Computed values

Formula  Case  Method  Remark  Harmonic wavenumber of the band's lowest mode [cm-1]  Harmonic wavenumber of the band's highest mode [cm-1]
low-cristobalite SiO₂(101) (single-silanol coverage: 4.9 nm⁻²)  band of the bend of CH bonded to two C and Hf (the 5th highest in wavenumber of 5 such; 2 modes per cell) at the reacting site after the step O-H* + Hf(MeCp)2Me(OMe) → O-Hf(MeCp)2(OMe)* + CH4, in-plane cell area of 1.6 nm²  r2SCAN+rVV10  such values missed their lab check in r2SCAN+rVV10; the product may have lower forms  802  814
H-terminated Si(100)-(2×1) (one H per dimer atom)  band of the Si-H stretch of SiH bonded to three Si (2 modes per cell) at the reacting site after the step Si-H* + Si(nPr)Cl3 → Si-Si(nPr)Cl2* + HCl, in-plane cell area of 1.2 nm²  r2SCAN+rVV10  the product may have lower forms  2174  2179